Computed values

When TlBiTe2 (R-3m) is measured, the density is 8.06 g/cm³ (rhombohedral, experimental density).
Q: What does r2SCAN+rVV10 give for TlBiTe$_{2}$ (R$\bar{3}$m)?
A: The shear modulus is 20.4 GPa, the Young's modulus is 51.3 GPa, the Poisson ratio is 0.26, the density is 8.00 g/cm³, the hydrostatic bulk modulus is 34.6 GPa and the universal anisotropy index is 2.9.

Q: What does r²SCAN give for TiTa$_{2}$B$_{2}$ (P4/mbm)?
A: The reflectance (450 nm) is 49 %, the reflectance (550 nm) is 52 %, the reflectance (633 nm) is 51 % and the reflectance (650 nm) is 50 %.

Q: What does r2SCAN+rVV10 give for C7H5F2NO (P21/c)?
A: The volume is 9.8 Å³ per atom.

Q: What does r2SCAN+rVV10 shifted to the HSE06 gap give for C$_{4}$H$_{7}$GaO$_{8}$ (Ibam)?
A: The onset of direct absorption at 1 per μm is 6.52 eV, the computed onset above band gap is 0.08 eV, the onset of direct absorption at 10 per μm is 7.46 eV, the direct absorption at 589 nm is 0.00 per μm and the efficiency of an ideal solar cell 0.5 μm thick by direct absorption is 0.0 %.

Task: estimate the r²SCAN result for CoRhP (P4/nmm).
Answer: magnetic moment 0.00 μB per atom

Q: What does r²SCAN give for Y5ZrRh6 (Immm)?
A: The mean Bader basin volume (Y) is 14.5 Å³, the mean Bader basin volume (Zr) is 13.9 Å³ and the mean Bader basin volume (Rh) is 24.8 Å³.

Task: estimate the r2SCAN+rVV10 result for CH3NdO7S (P41).
Answer: field gradient Vzz (C) 4.49 ×10²¹ V/m², field gradient's asymmetry (C) 0.56, field gradient Vzz (S) 0.85 ×10²¹ V/m², field gradient's asymmetry (S) 0.68, quadrupole coupling size (S) 1.43 MHz and highest NQR line (S) 0.766 MHz

Task: estimate the r2SCAN shifted to the HSE06 gap result for Ag$_{5}$PSe$_{4}$Cl$_{2}$ (Amm2).
Answer: refractive index at long wavelengths 2.52, electronic permittivity 6.37, refractive index at 589 nm 2.80, birefringence at long wavelengths 0.079, birefringence at 589 nm 0.181 and onset of direct absorption at 1 per μm 2.27 eV

Q: What does r²SCAN give for PtSe2 (Cmcm)?
A: The elastic constant (C44) is 16.3 GPa, the elastic constant (C55) is 33.0 GPa and the elastic constant (C66) is 70.0 GPa.

Q: What does r²SCAN give for Li$_{8}$La$_{7}$Ge$_{10}$ (Cmmm)?
A: The formation energy is -0.79 eV per atom.

Task: estimate the r2SCAN+U result for Na$_{5}$UO$_{5}$ (C2/m).
Answer: electrons per atom (filled shells, U 6d) 1.7, band centre from the valence band top (filled shells, U 6d) -3.76 eV, electrons per atom (filled shells, U 5f) 2.6, band centre from the valence band top (filled shells, U 5f) -1.47 eV, electrons per atom (filled shells, O 2p) 5.0 and band centre from the valence band top (filled shells, O 2p) -2.67 eV

Q: What does r2SCAN+rVV10 shifted to the HSE06 gap give for Na2LiTaSe4 (P-42m)?
A: The refractive index at long wavelengths is 1.86, the electronic permittivity is 3.45, the refractive index at 589 nm is 1.95, the birefringence at long wavelengths is 0.032, the birefringence at 589 nm is 0.043 and the Abbe number is 12.